Simulation summary

HfNi2Si2 (I4/mmm), -1% uniaxial strain along [001] | PBEsol | bulk resistivity × MFP, c direction: 7.210 10⁻¹⁶ Ω m² | strain-induced change in total energy: 0.629 meV atom⁻¹ | uniaxial tensile stress (negative in compression): -1.640 GPa
tetragonal GeNi3Si2 (P4mm, #99) | r2SCAN | bulk resistivity × MFP, c direction: 11.83 10⁻¹⁶ Ω m²
WC-type VN (P-6m2, #187) | PBEsol | bulk resistivity × MFP, c direction: 55.75 10⁻¹⁶ Ω m²
tetragonal Ti3Nb2Cu (P4/mmm, #123) | PBEsol | bulk resistivity × MFP, c direction: 17.14 10⁻¹⁶ Ω m²
hexagonal AlB2 (P6/mmm, #191) | PBEsol | bulk resistivity × MFP, c direction: 6.745 10⁻¹⁶ Ω m²
BaAl2Ge2 (I4/mmm) | PBEsol | bulk resistivity × MFP, c direction: 26.79 10⁻¹⁶ Ω m²
trigonal Co2SnGe2 (P-3m1, #164), on the lattice of Co2GaGe2 | r2SCAN | bulk resistivity × MFP, c direction: 21.07 10⁻¹⁶ Ω m²
tetragonal Ti2TaWN2 (P4mm, #99) | r2SCAN | bulk resistivity × MFP, c direction: 44.50 10⁻¹⁶ Ω m²
tetragonal Ta2WMo2 (I4mm, #107) | r2SCAN | bulk resistivity × MFP, c direction: 10.62 10⁻¹⁶ Ω m²
BaYPd2Ga2 (P-3m1) | r2SCAN | bulk resistivity × MFP, c direction: 32.49 10⁻¹⁶ Ω m²
tetragonal TiHfGe (P4/nmm, #129) | PBEsol | bulk resistivity × MFP, c direction: 27.11 10⁻¹⁶ Ω m² | νH: 0.342
Y2HfP3 (P-3m1) | BEEF-vdW | bulk resistivity × MFP, c direction: 38.70 10⁻¹⁶ Ω m²
tetragonal Ti4AuZn (P4/mmm, #123) | r2SCAN | bulk resistivity × MFP, c direction: 19.37 10⁻¹⁶ Ω m²
ZrRu2Si2 (I4/mmm), on the lattice of ZrNi2Si2 | r2SCAN | bulk resistivity × MFP, c direction: 6.613 10⁻¹⁶ Ω m²
tetragonal TiMoAu (P4/nmm, #129), on the lattice of TiNbAu | PBEsol | bulk resistivity × MFP, c direction: 16.50 10⁻¹⁶ Ω m²
rutile OsO2 | r2SCAN | bulk resistivity × MFP, c direction: 19.92 10⁻¹⁶ Ω m²
hexagonal La2Ni3Si (P-6m2, #187) | r2SCAN | bulk resistivity × MFP, c direction: 36.02 10⁻¹⁶ Ω m²
BaAu2AgZn2 (P-3m1) | r2SCAN | bulk resistivity × MFP, c direction: 53.88 10⁻¹⁶ Ω m²
Rh3Zn2In (P4/mmm) | r2SCAN | bulk resistivity × MFP, c direction: 13.48 10⁻¹⁶ Ω m²
Zr4Mo (I4/m) | r2SCAN | bulk resistivity × MFP, c direction: 8.921 10⁻¹⁶ Ω m²
tetragonal BaCuGe3 (I4mm, #107) | PBEsol | bulk resistivity × MFP, c direction: 84.52 10⁻¹⁶ Ω m²
La2Al3Ge (P-6m2) | r2SCAN | bulk resistivity × MFP, c direction: 26.82 10⁻¹⁶ Ω m²
tetragonal SrPdGe3 (I4mm, #107) | r2SCAN | bulk resistivity × MFP, c direction: 21.06 10⁻¹⁶ Ω m²
tetragonal BaSc2As2 (I4/mmm, #139) | r2SCAN | bulk resistivity × MFP, c direction: 20.51 10⁻¹⁶ Ω m²
tetragonal Ta4ON (I-4m2, #119) | r2SCAN | bulk resistivity × MFP, c direction: 13.09 10⁻¹⁶ Ω m²
tetragonal Nb2Zn (I4/mmm, #139) | r2SCAN | bulk resistivity × MFP, c direction: 8.125 10⁻¹⁶ Ω m²
tetragonal Zr3CuZn2 (P4mm, #99) | r2SCAN | bulk resistivity × MFP, c direction: 28.33 10⁻¹⁶ Ω m²
AgCuZn2 (I-4m2) | BEEF-vdW | bulk resistivity × MFP, c direction: 12.32 10⁻¹⁶ Ω m²
tetragonal CaScTiPt2 (I-4m2, #119) | r2SCAN | bulk resistivity × MFP, c direction: 16.39 10⁻¹⁶ Ω m²
hexagonal ScPt2Al3 (P6/mmm, #191), on the lattice of YPt2Al3 | r2SCAN | bulk resistivity × MFP, c direction: 14.13 10⁻¹⁶ Ω m²
tetragonal ZrNbSi2As2 (P4mm, #99), on the lattice of TiNbSi2As2 | PBEsol | bulk resistivity × MFP, c direction: 43.69 10⁻¹⁶ Ω m²
WRuNi2 (I4/mmm) | r2SCAN | bulk resistivity × MFP, c direction: 8.783 10⁻¹⁶ Ω m² | energy relative to the I-4m2 phase: 36.99 meV atom⁻¹